Simulation summary

With HSE06, we obtain for Cu4Zn2Sn2SeS7 (Cc) (far pair) a minimum Se–Se separation of 5.572 angstrom.

With r²SCANh, we obtain for CuAg3Mo2Te8 (F222) (remark: doubtful: it includes the strain energy of another functional's geometry) a formation energy referenced to the P-42m phases of Cu$_{2}$MoTe$_{4}$ and Ag$_{2}$MoTe$_{4}$ of -0.264 meV per atom.

With r2SCAN, we obtain for sodium thioarsenate (Pmn2$_{1}$, No. 31) a density of 2.103 g/cm³, an average nearest-neighbor distance of 2.370 angstrom, a unit cell dimension a of 8.590 angstrom, a length of lattice vector b of 7.395 angstrom, a c lattice constant of 6.765 angstrom and an average distance between Na and its 4 nearest neighbours of 2.769 angstrom.

With HISS, we obtain for Pt$_{4}$NiAg (P4/mmm, No. 123) a computed band gap of 0.00 eV.

With PBEsol, we obtain for a zinc atom occupying a magnesium lattice site (site 1 of 2) in SrMg$_{2}$Rh (R3m, No. 160) (1-in-16 replacement) a N(E) within ~0.4 eV of E$_{F}$ of 0.495 states/eV per atom.

Calculations on a neutral palladium vacancy (next to 3 Cu, 1 Ni and 8 Pd) in Pd$_{6}$NiCu (C2/m, No. 12) (32-atom supercell) with r2SCAN yield a mean outward NN displacement Δr around the defect of -0.047 angstrom and a largest displacement of a host atom of 0.102 angstrom.

With PBEsol, we obtain for Tl$_{3}$Sb$_{2}$AsTe$_{6}$ (C2/m, No. 12) (remark: doubtful: it relaxed to a cell whose proportions differ from the given one's by over 8%) a volume of 31.4 Å³ per atom.

With HSE06, we obtain for a sulfur atom occupying a selenium lattice site in Ti$_{3}$NSe (Cmcm, No. 63) (1-in-6 replacement) a substitution energy of -0.71 eV.

Calculations on BaPtGe$_{3}$ (I4mm, No. 107) with mBEEF yield a N(E) within ~0.4 eV of E$_{F}$ of 0.334 states/eV per atom.

Calculations on a neutral aluminum vacancy (site 1 of 2) in MnCo$_{5}$Al$_{4}$ (P4/mmm, No. 123) (40-atom supercell) with PBEsol yield a N(E) within ~0.4 eV of E$_{F}$ of 0.596 states/eV per atom, a spin polarization ratio near the Fermi energy of 33.75 %, a net μ$_{spin}$ per cell of 15.29 μB and a largest atomic spin magnetic moment of 2.457 μB.

Calculations on Al substituting for In in BaCu3InS4 (Ama2) (1 in 4) with PBEsol yield a substitution energy of -1.36 eV.

With r2SCAN, we obtain for the LaBi$_{2}$Sb$_{2}$ (100) surface (Cmcm, No. 63) (6.7 Å thick) a vacuum work function of 3.99 eV.

Calculations on LuScGe$_{2}$ (Pm, No. 6) with PBEsol yield a volume of 19.5 Å³ per atom.

With r2SCAN, we obtain for Co$_{3}$Si (Pm-3m, No. 221) a unit cell dimension a of 3.517 angstrom.

With PBEsol, we obtain for an iodine atom occupying a sulfur lattice site (5-fold site) in CrV$_{2}$S$_{4}$ (P-1, No. 2) (1-in-16 replacement) a unit cell dimension a of 3.199 angstrom, a length of lattice vector b of 5.820 angstrom, a c lattice constant of 6.382 angstrom, an average of the 5 shortest interatomic distances from the doping site of 2.659 angstrom and a per-atom volume change ΔV/V$_{0}$ of 3.277 %.

Calculations on the (100) surface of Hg3STe2 (I-4m2) (8.9 Å film) with r2SCAN yield an ionization energy of 5.22 eV.

With MS0, we obtain for a neutral Rh-on-Al antisite in Hf3RhCoCuAl3 (P-6) (27-atom cell, from the pure elements) (remark: doubtful: it includes the strain energy of another functional's geometry) a formation enthalpy of -0.01 eV.

With r²SCAN+rVV10, we obtain for AgCuGa$_{4}$ (P4/mmm, No. 123) (remark: doubtful: it includes the strain energy of another functional's geometry) a ΔE$_{f}$ of -0.01 eV per atom.

With PBEsol, we obtain for GaPb$_{11}$S$_{2}$Te$_{10}$ (P1, No. 1) a unit cell dimension a of 8.853 angstrom, a length of lattice vector b of 8.943 angstrom and a c lattice constant of 11.81 angstrom.

With r2SCAN, we obtain for S substituting for Te (5-fold site) in a sheet of SnGeTe2 (1 in 18) a unit cell dimension a of 4.279 angstrom, a length of lattice vector b of 4.740 angstrom, a geometric thickness (center to center of the outermost atoms) of 3.032 angstrom, an average of the 5 shortest interatomic distances from the doping site of 2.936 angstrom and a relative variation of the area per atom of -0.926 %.

With mBEEF, we obtain for the BaSn$_{2}$Ge$_{2}$ (100) surface (I4/mmm, No. 139) (7.4 Å thick) a vacuum work function of 3.71 eV.

With HSE06, we obtain for a germanium atom occupying a silicon lattice site in Bi$_{2}$Si$_{2}$O$_{7}$ (C2/m, No. 12) (1-in-6 replacement) a computed largest eigenvalue gap in the neighborhood of the Fermi level of 3.427 eV and a computed energy separation between the highest filled and lowest empty states of 3.427 eV.

Calculations on K$_{3}$CaHP$_{2}$O$_{8}$ (C2/m, No. 12) with HSE06 yield a computed largest eigenvalue gap in the neighborhood of the Fermi level of 6.794 eV and a computed energy separation between the highest filled and lowest empty states of 6.794 eV.

Calculations on the (110) surface of Mg3IrAu2 (P4/mmm) (11.0 Å film) with r2SCAN yield a surface energy γ of 1.29 J/m2.